Computed values

monoclinic hafnium(IV) oxide [P21/c], complex formed by F incorporated on the O sublattice and an O vacancy (FO–VO), at the global minimum of its migration energy profile
functional: DD-r2SCAN
remark: a rival form or path lies close; not checked against measurements
V_rel (q = +1, E_F = VBM): -2.2 Å3
relaxation volume for q = +1, E_F at the CBM: -0.9 Å3

quartz (silicon(IV) oxide) [P3221], complex formed by a F interstitial defect and a H interstitial defect (F_i–H_i), lowest-energy configuration for each charge state
functional: DD-r2SCAN
remark: not checked against measurements
V_rel (q = +1, E_F = VBM): 8.6 Å3
relaxation volume for q = +1, E_F at the CBM: 29.3 Å3